Calculated properties

## pyrite-type MgTe2, (110) surface plane, 12.4 Å film
revTPSS results
conduction band minimum below the vacuum level: 3.78 eV